DFT results

With rev-vdW-DF2, we obtain for the band of the Si-O stretch of OH bonded to Si (mixed with the bend of OH bonded to Si; motion of the slab's own bonds; the highest in wavenumber of 3 such; one mode per cell) at the reacting site before the step O-H* + O-SiMe2(NMe2)* → (O)2SiMe2* + HNMe2 (earlier: SiMe2(NMe2)2 binds at O-H and loses NMe2 as HNMe2) on amorphous SiO2 with 4.1 OH per nm² (1.5 nm² cell) (remark: one small patch, and a learned potential made the glass) an average interatomic distance in the bonds that stretch of 1.613 Å.